monoclinic HfO2 (P21/c), In on Hf's site next to N on O's site, charge +3, spin 1/2, on the O site with 3 Hf at a mean 2.08 Å, about C1 symmetry, nucleus: Hf with 6 O at 2.06 to 2.16 Å and 1 N at 2.43 Å, 2.43 Å from the atom with the most spin
functional: PBEsol on HSE06 geometries
net unpaired spin inside the atomic Voronoi polyhedron: -0.002 electrons

hexagonal BN, Be_{B}-Si_{B} complex, at the measured lattice, charge -1, spin 1/2, about C1 symmetry, nucleus: N with 2 B at 1.41 to 1.44 Å and 1 Si at 1.70 Å, 1.7 Å from the atom with the most spin
functional: r2SCAN on HSE06 geometries
remark: this charge is never the stable one
¹⁴N nuclear quadrupole coupling constant: -0.97 MHz
net unpaired spin inside the atomic Voronoi polyhedron: 0.056 electrons

AlN, O_{N}-Y_{Al} complex, charge 0, spin 1/2, about C1 symmetry, nucleus: O with 3 Al at 1.83 to 2.01 Å and 1 Y at 2.22 Å, part of the defect, 2.01 Å from the atom with the most spin
functional: PBEsol on HSE06 geometries
remark: this charge is never the stable one
isotropic part of the ¹⁷O hyperfine tensor: -94.6 MHz
electron–nuclear dipolar coupling constant T for ¹⁷O (A∥ = A_iso + 2T): -6.68 MHz
electric quadrupole interaction constant eQV_zz/h of O-17: 2.52 MHz
net unpaired spin inside the atomic Voronoi polyhedron: 0.073 electrons

Ni_ads on free-standing monolayer puckered SnS
functional: r2SCAN+rVV10
remark: the same atoms are lower as another defect; an unsure charge correction; such values missed their lab check
(2+/+) charge transition level above the VBM: -0.05 eV
(2+/+) charge transition level below the CBM: 1.92 eV
(+2/+1) charge transition level relative to the vacuum level: -5.01 eV

Zn2SnO4 (P4122) with H at 1.5×10²¹ cm⁻³ on 3.12% of O sites, neutral dopants in a periodic supercell, site with 3 Zn and 1 Sn neighbours, lattice fixed at the undoped host's r2SCAN values, site symmetry 1, without spin-orbit coupling
functional: DFT-r2SCAN
remark: not checked against measurements
band velocity at EF normalised to the undoped value after correction for band folding by the dopant array: 0.83
unfolded spectral weight at the Fermi level: 78 %
H band character at EF: 1.1 %
contribution of the replaced host atom to the band at the Fermi surface before doping: 1.7 %

first transition state in the aqueous cleavage of the Si-H bond of Si(SiH3)(OH)2-H (a cluster model of silicon) by F⁻ with NH4⁺, 3 further explicit waters, etchant at 1 mol/L, its parts already together, associative path; at this point: Si-F forms
functional: ωB97M-V/SMD//B3LYP-D4
Si-H WBO (bond to leaving group): 0.86
IAO charge on the central Si atom: 1.24 e
IAO charge on the leaving H: -0.20 e
forming-bond Si–F Wiberg index: 0.15

SiO2/4H-SiC(11-20) stack, O vacancy (charge +2; 1.7 Å into the amorphous SiO2 from the interface; nearest its centre are H at 0.9 Å, Si at 1.7 Å and O at 2.3 Å) in a stack
functional: PBEsol on HSE06 geometries
remark: atoms' shifts narrowly missed their lab check; one small model of the interface; a bond of the stack has broken
initial-state O 1s core-electron binding energy shift (ΔCEBE) induced by the defect on one atom lying 3.3 Å from its centre, the higher in value of 2 classes at that radius: 0.99 eV
Si 2p ΔBE due to the defect (initial state, single atom, r = 3.5 Å from the defect centre): 0.53 eV
change in O 1s binding energy on introducing the defect (initial-state model, single atom, lower in value of 2 kinds of site 3.5 Å from the defect centre): 0.54 eV
initial-state O 1s core-electron binding energy shift (ΔCEBE) induced by the defect on one atom lying 3.5 Å from its centre, the higher in value of 2 classes at that radius: 0.85 eV

AgCl(100), reaction Ag* + Cl* + HCOOH(g) → Ag(HCOO)* + HCl(g) at a top Ag atom (originally bonded to 4 Cl), 1.81 nm² cell
functional: RPBE//r2SCAN+rVV10
remark: not checked against measurements; the whole slab distorted, so it may not be the real surface
reaction energy ΔE for taking up the ligand: 1.07 eV